## YNiAs2 [P4/nmm]
r²SCAN results
ratio of absorption cross-section to particle volume for a small sphere suspended in water at wavelengths of 400 to 700 nm: 19 μm²/μm³
ratio of absorption cross-section to particle volume for a small sphere suspended in water at wavelengths of 700 to 1350 nm: 5.8 μm²/μm³

## Sr2PdCu3Ge4 [P-4m2, #115]
r²SCAN results
ratio of absorption cross-section to particle volume for a small sphere suspended in water at wavelengths of 400 to 700 nm: 31 μm²/μm³
ratio of absorption cross-section to particle volume for a small sphere suspended in water at wavelengths of 700 to 1350 nm: 4.3 μm²/μm³

## La2ScZnO [P4/mmm, #123]
r²SCAN results
ratio of absorption cross-section to particle volume for a small sphere suspended in water at wavelengths of 400 to 700 nm: 21 μm²/μm³
ratio of absorption cross-section to particle volume for a small sphere suspended in water at wavelengths of 700 to 1350 nm: 6.0 μm²/μm³

## Sr3Rh7P2 [R-3m]
r²SCAN results
ratio of absorption cross-section to particle volume for a small sphere suspended in water at wavelengths of 400 to 700 nm: 21 μm²/μm³
ratio of absorption cross-section to particle volume for a small sphere suspended in water at wavelengths of 700 to 1350 nm: 4.8 μm²/μm³

## BaCu4SbP2 [P4/mmm, #123]
r²SCAN results
ratio of absorption cross-section to particle volume for a small sphere suspended in water at wavelengths of 400 to 700 nm: 19 μm²/μm³
ratio of absorption cross-section to particle volume for a small sphere suspended in water at wavelengths of 700 to 1350 nm: 11 μm²/μm³

## V4WCr3 [Pmmm]
r²SCAN results
ratio of absorption cross-section to particle volume for a small sphere suspended in water at wavelengths of 400 to 700 nm: 8.3 μm²/μm³
ratio of absorption cross-section to particle volume for a small sphere suspended in water at wavelengths of 700 to 1350 nm: 5.6 μm²/μm³

## ZrPdCuAl [P-3m1]
r²SCAN results
ratio of absorption cross-section to particle volume for a small sphere suspended in water at wavelengths of 400 to 700 nm: 12 μm²/μm³
ratio of absorption cross-section to particle volume for a small sphere suspended in water at wavelengths of 700 to 1350 nm: 6.6 μm²/μm³

## Cu2AuAlS4 [I-42m]
r²SCAN results
ratio of absorption cross-section to particle volume for a small sphere suspended in water at wavelengths of 400 to 700 nm: 7.5 μm²/μm³
ratio of absorption cross-section to particle volume for a small sphere suspended in water at wavelengths of 700 to 1350 nm: 33 μm²/μm³

## Pd8AuGa2 [C2/m]
r²SCAN results
ratio of absorption cross-section to particle volume for a small sphere suspended in water at wavelengths of 400 to 700 nm: 20 μm²/μm³
ratio of absorption cross-section to particle volume for a small sphere suspended in water at wavelengths of 700 to 1350 nm: 4.4 μm²/μm³

## Gd2In [P63/mmc, #194]
r²SCAN results
ratio of absorption cross-section to particle volume for a small sphere suspended in water at wavelengths of 400 to 700 nm: 18 μm²/μm³
ratio of absorption cross-section to particle volume for a small sphere suspended in water at wavelengths of 700 to 1350 nm: 6.0 μm²/μm³

## WCrFeAl [F-43m]
r²SCAN results
ratio of absorption cross-section to particle volume for a small sphere suspended in water at wavelengths of 400 to 700 nm: 7.5 μm²/μm³
ratio of absorption cross-section to particle volume for a small sphere suspended in water at wavelengths of 700 to 1350 nm: 3.3 μm²/μm³

## Mg4InGa5 [P4/mmm, #123]
r²SCAN results
ratio of absorption cross-section to particle volume for a small sphere suspended in water at wavelengths of 400 to 700 nm: 5.9 μm²/μm³
ratio of absorption cross-section to particle volume for a small sphere suspended in water at wavelengths of 700 to 1350 nm: 1.3 μm²/μm³